First-principles data

tetragonal AuIr₃ (P4/mmm) was studied in SCAN (remark: doubtful: it includes the strain energy of another functional's geometry), where its total energy with respect to the I4/mmm structure equals -173.2 meV atom⁻¹.
Within WC, hexagonal Ag₃Pt (P6₃/mmc) (relaxed from Cmcm) (remark: doubtful: it includes the strain energy of another functional's geometry) is found to have a total energy with respect to the I4/mmm structure of 158.8 meV atom⁻¹.
rhombohedral Ag₂Cu₅ (R-3m) was studied in BEEF-vdW (remark: doubtful: it includes the strain energy of another functional's geometry), where its total energy with respect to the I4/mmm structure equals 36.59 meV atom⁻¹.
CaNi2Sb2 (P4/nmm) was studied in r²SCAN+rVV10 (remark: doubtful: it includes the strain energy of another functional's geometry), where its total energy with respect to the I4/mmm structure equals -22.93 meV atom⁻¹.
hexagonal Li₄Zn₃ (P6/mmm) was studied in LDA (VWN) (remark: doubtful: it includes the strain energy of another functional's geometry), where its total energy with respect to the I4/mmm structure equals -47.07 meV atom⁻¹.
Within RPA@r²SCAN, hexagonal FHg (P6₃mc) is found to have a total energy with respect to the I4/mmm structure of 406.6 meV atom⁻¹.
PdCu2Si (I-4m2) was studied in RPA@r²SCAN, where its total energy with respect to the I4/mmm structure equals -6.99 meV atom⁻¹.
Within LDA, tetragonal GaPu (P4/mmm) (remark: not the ground state; doubtful) is found to have a total energy with respect to the I4/mmm structure of 2.60 meV atom⁻¹.
SnTe (F-43m) was studied in HSE06 (remark: doubtful: it includes the strain energy of another functional's geometry), where its total energy with respect to the I4/mmm structure equals 241.2 meV atom⁻¹.
cubic F₂Xe (Fm-3m) was studied in HSE06+D3(BJ) (remark: doubtful: it includes the strain energy of another functional's geometry), where its total energy with respect to the I4/mmm structure equals 1206 meV atom⁻¹.
Within MS-B86bl, monoclinic Ag₄F₂Se (P2/m) (remark: doubtful: it includes the strain energy of another functional's geometry) is found to have a total energy with respect to the I4/mmm structure of -59.91 meV atom⁻¹.
Within MS1, Mn3Co4 (I4mm) (remark: doubtful: it includes the strain energy of another functional's geometry) is found to have a total energy with respect to the I4/mmm structure of 93.13 meV atom⁻¹.
Within WC, tetragonal AgNi₂Pb (I4/mmm) (remark: doubtful: it includes the strain energy of another functional's geometry) is found to have a total energy with respect to the I4/mmm structure of 0.33 meV atom⁻¹.
orthorhombic Bi₅InSr₂ (Cmmm) was studied in rMS-RPBEl (remark: doubtful: it includes the strain energy of another functional's geometry), where its total energy with respect to the I4/mmm structure equals 8.73 meV atom⁻¹.
Within HSE06, cubic SeSn (F-43m) (remark: doubtful: it includes the strain energy of another functional's geometry) is found to have a total energy with respect to the I4/mmm structure of 253.5 meV atom⁻¹.
Sn (Fm-3m) was studied in r2SCAN (remark: doubtful: the k-mesh, or the interpolation on it, may be too coarse), where its total energy with respect to the I4/mmm structure equals 22.12 meV atom⁻¹.
tetragonal BaO₂ (I4₁/amd) was studied in PBEsol, where its total energy with respect to the I4/mmm structure equals 1006 meV atom⁻¹.
Ge2Si (I4/mmm) (started as MoSi2 type) was studied in HSE06 (remark: doubtful: it includes the strain energy of another functional's geometry), where its total energy with respect to the I4/mmm structure equals 31.59 meV atom⁻¹.
orthorhombic CuPt₂Zn (Pmmm) was studied in HSEsol (remark: doubtful: it includes the strain energy of another functional's geometry), where its total energy with respect to the I4/mmm structure equals 6.77 meV atom⁻¹.
orthorhombic Ag₂AlZn₅ (Pbam) was studied in SevenNet-0 (machine-learned potential), where its total energy with respect to the I4/mmm structure equals 5.91 meV atom⁻¹.
hcp In was studied in HSE06 (remark: doubtful: it includes the strain energy of another functional's geometry), where its total energy with respect to the I4/mmm structure equals -1.39 meV atom⁻¹.
tetragonal Ga₂Ni₂Sr (P4/nmm) was studied in OFR2 (remark: doubtful: it includes the strain energy of another functional's geometry), where its total energy with respect to the I4/mmm structure equals 6.91 meV atom⁻¹.
Within PET-MAD-S 1.6 (machine-learned potential), triclinic C₂Ca (P-1) (input structure: variant 2 in space group P-1) (remark: doubtful) is found to have a total energy with respect to the I4/mmm structure of -15.59 meV atom⁻¹.
tetragonal Ag₇Ni₂ (I4/mmm) (relaxed from Immm) was studied in PET-OMat-S (machine-learned potential), where its total energy with respect to the I4/mmm structure equals -49.74 meV atom⁻¹.